DFT results

- monoclinic LuBiO3 in C2/c, monoclinic: DFT-r2SCAN electron polaron coupling constant α 2.57, electron polaron binding energy 119 meV, electron polaron effective mass 1.1 m_0, ⟨ħω_LO⟩ 44 meV
- BaSm2Ti3O10 in Cmcm: DFT-r2SCAN (remark: has imaginary modes) optical permittivity ε_opt 4.93, refractive index 2.22, n_max − n_min 0.095, electronic zero-frequency reflectivity R(0) 0.143, electronic dipole polarizability 28.0 Å³ per formula unit, ω_LO,max 878 1/cm
- monoclinic zirconium tungstate in C2/m, monoclinic, absolute temperature 300 K: r2SCAN+rVV10 median speed of the phonons responsible for heat conduction along the easiest heat-flow direction 1.9 km s⁻¹, median lifetime of heat-carrying phonons along the direction of highest thermal conductivity 4.8 ps
- orthorhombic rhodium(IV) fluoride in Fdd2, orthorhombic: PBEsol+U ω_LO,max 703 1/cm